Formula	System	Method	Remark	Result
B in place of Al at the 180° domain wall on (10-10) in wurtzite AlN	the zigzag inversion boundary IDB*, charge 0, one defect per 185 Å² of wall	r2SCAN on r2SCAN+rVV10 geometries	not checked against measurements	binding energy between defect and domain wall, Eb > 0 for attraction 0.171 eV; absolute value of the defect energy difference between the two domains 0.000 eV
N substituting for O at the 180° domain wall on (100) in ferroelectric orthorhombic (Pca2_1) HfO2	defect of charge -1 at the 4-coordinated O site (0.25, 0.25, 0.25) in paraelectric parent coordinates, one per 51 Å² of wall, tetragonal pattern unreversed, polar layers unshifted	r2SCAN on r2SCAN+rVV10 geometries	not checked against measurements; the fixed cell favours places midway through a step; uncorrected for its images' field, which can attract the wall	binding energy between defect and domain wall, Eb > 0 for attraction 0.093 eV
Al substituting for Hf at the 180° domain wall on (010) in ferroelectric orthorhombic (Pca2_1) Hf0.5Zr0.5O2	with the tetragonal pattern kept and the polar layers in register, cations ordered in planes that alternate along c, at -2% biaxial strain across the polar axis, charge -1, defect at (0, 0, 0) of the non-polar parent's cell, one defect per 53 Å² of wall	HSE06 on r2SCAN+rVV10 geometries	not checked against measurements; the periodic cell distorts the wall's potential step; a lower state, in which the wall leaves or distant rows reverse, isn't counted; uncorrected for its images' field, which can attract the wall	binding energy between defect and domain wall, Eb > 0 for attraction 0.360 eV
Ta replacing Ga at the 180° (10-10) DW in wurtzite-phase GaN	inversion domain boundary of zigzag IDB* type, charge state +2, wall area per defect 99 Å²	PBEsol on r2SCAN+rVV10 geometries	not checked against measurements; uncorrected for its images' field, which can attract the wall	binding energy between defect and domain wall, Eb > 0 for attraction 0.199 eV; absolute value of the defect energy difference between the two domains 0.000 eV
Sc in place of Al paired with O in place of N at the 180° domain wall on (10-10) in wurtzite AlN	the zigzag inversion boundary IDB*, charge +1, defect at (0.333, 0.667, 0) and (0.667, 0.333, 0) of the non-polar parent's cell, one defect per 93 Å² of wall	PBEsol on r2SCAN+rVV10 geometries	not checked against measurements; uncorrected for its images' field, which can attract the wall	binding energy between defect and domain wall, Eb > 0 for attraction 0.104 eV; absolute value of the defect energy difference between the two domains 0.000 eV
a vacancy of O at the 180° domain wall on (100) in tetragonal PbTiO3	with a and b clamped to SrTiO3, charge +2, defect at (0.5, 0.5, 0) of the non-polar parent's cell, one defect per 145 Å² of wall	PBEsol on r2SCAN+rVV10 geometries	not checked against measurements; uncorrected for its images' field, which can attract the wall	binding energy between defect and domain wall, Eb > 0 for attraction 0.295 eV; absolute value of the defect energy difference between the two domains 0.001 eV
Yb in place of Hf at the 180° domain wall on (010) in polar orthorhombic (Pca21) Hf0.5Zr0.5O2	with the tetragonal pattern reversed and the polar layers in register, which is locally Pbca, cations ordered in planes that alternate along c, charge -1, defect at (0, 0, 0) of the non-polar parent's cell, one defect per 53 Å² of wall	r2SCAN on r2SCAN+rVV10 geometries	not checked against measurements; uncorrected for its images' field, which can attract the wall	binding energy between defect and domain wall, Eb > 0 for attraction 0.040 eV; absolute value of the defect energy difference between the two domains 0.000 eV
Na on the Pb site at the 180° ferroelectric domain wall on the (100) plane in tetragonal PbTiO3	biaxially clamped to SrTiO3 along a and b, defect charge state -1, located at (0, 0, 0) of the paraelectric parent cell, periodic wall area 65 Å² per defect	LDA on r2SCAN+rVV10 geometries	not checked against measurements; uncorrected for its images' field, which can attract the wall	binding energy between defect and domain wall, Eb > 0 for attraction 0.105 eV; absolute value of the defect energy difference between the two domains 0.001 eV
N vacancy at the 180° domain wall on (21-30) in wurtzite AlN	IDB* inversion domain boundary, kinks every 2½ unit cells, wall step by motion of these kinks, defect charge +1, 1 defect per 123 Å² of wall	HSE06 on r2SCAN+rVV10 geometries	not checked against measurements; uncorrected for its images' field, which can attract the wall	binding energy between defect and domain wall, Eb > 0 for attraction 0.222 eV; absolute value of the defect energy difference between the two domains 0.000 eV
(Mg_Al + Hf_Al) pair at the 180° (21-30) DW in wz-AlN	IDB*, kink density 1 per 2.5 cells, wall displacement via kink migration, defect charge state q = 0, located at (0.333, 0.667, 0) and (-0.333, 0.333, -0.5) in the non-polar reference (parent) cell, wall coverage one per 82 Å²	HSE06 on r2SCAN+rVV10 geometries	not checked against measurements	binding energy between defect and domain wall, Eb > 0 for attraction 0.050 eV; absolute value of the defect energy difference between the two domains 0.080 eV
tetragonal Fe-doped PbTiO3 with the Fe_Ti–V_O pair sitting at its 180° (100) domain wall	with a and b clamped to SrTiO3, charge +1, defect at (0.5, 0.5, 0.5) and (0.5, 0, 0.5) of the non-polar parent's cell, one defect per 65 Å² of wall	HSE06 on r2SCAN+rVV10 geometries	not checked against measurements; uncorrected for its images' field, which can attract the wall	binding energy between defect and domain wall, Eb > 0 for attraction 0.315 eV; absolute value of the defect energy difference between the two domains 0.004 eV
Al in place of Hf at the 180° domain wall on (100) in polar orthorhombic (Pca21) HfO2	with the tetragonal pattern kept and the polar layers in register, charge -1, defect at (0, 0, 0) of the non-polar parent's cell, one defect per 51 Å² of wall	LDA on r2SCAN+rVV10 geometries	not checked against measurements; the fixed cell favours places midway through a step; uncorrected for its images' field, which can attract the wall	binding energy between defect and domain wall, Eb > 0 for attraction 0.106 eV
V_O point defect at the 180° DW on (010) in o-HfO2 (Pca2_1)	reversal of the tetragonal pattern with no offset of the polar layers, giving a local Pbca motif, 0 charge state, defect at (0.25, 0.75, 0.25) referred to the nonpolar parent lattice, oxygen site with 3-fold coordination, wall coverage of one defect per 53 Å²	r2SCAN on r2SCAN+rVV10 geometries	not checked against measurements	binding energy between defect and domain wall, Eb > 0 for attraction 0.013 eV; absolute value of the defect energy difference between the two domains 0.001 eV
paired Y_Hf and V_O at the 180° DW on (110) in o-Hf0.5Zr0.5O2 (Pca2_1)	tetragonal pattern flipped across the wall, polar layers lined up, alternating cation planes stacked along c, complex in the +1 charge state occupying (0, 0, 0) and (0.25, -0.25, -0.25) of the nonpolar parent structure, 3-coordinated oxygen site, one complex every 74 Å² of wall	LDA on r2SCAN+rVV10 geometries	not checked against measurements; the defect changes its form as the wall passes; a layer can be half reversed, so the wall's places are only nominal; the wall slides freely from some places; the wall is held partway through a step, so it depends on the defects' spacing; uncorrected for its images' field, which can attract the wall	binding energy between defect and domain wall, Eb > 0 for attraction 0.671 eV
N vacancy at the 180° domain wall on (21-30) in wurtzite GaN	IDB* inversion domain boundary, kinks every 2½ unit cells, wall step by motion of these kinks, defect charge +1, 1 defect per 87 Å² of wall	r2SCAN on r2SCAN+rVV10 geometries	not checked against measurements; uncorrected for its images' field, which can attract the wall	binding energy between defect and domain wall, Eb > 0 for attraction 0.302 eV; absolute value of the defect energy difference between the two domains 0.000 eV
Si substituting for Hf at the 180° domain wall on (110) in ferroelectric orthorhombic (Pca2_1) Hf0.5Zr0.5O2	with the tetragonal pattern reversed and the polar layers in register, cations ordered in planes that alternate along c, charge 0, defect at (0.5, 0.5, 0) of the non-polar parent's cell, one defect per 74 Å² of wall	HSE06 on r2SCAN+rVV10 geometries	not checked against measurements	binding energy between defect and domain wall, Eb > 0 for attraction 0.404 eV; absolute value of the defect energy difference between the two domains 0.001 eV